Simulation summary

Pd3S4 [Fd-3m], Cl substituting for S, 1 in 32 | HSE | substitution energy 0.34 eV
LaZnC [C2/m], Ga substituting for Zn, 1 in 8 | r²SCAN | substitution energy -0.74 eV
YB4 [P4/mbm, #127], In_Y, 1 in 8 | PET-OMat-S (machine-learned potential) | substitution energy 5.26 eV
Al2CaTe4 [Cccm, #66], As_Te (site 2 of 2), 1 in 16 | SevenNet-l3i5 (machine-learned potential) | substitution energy 0.75 eV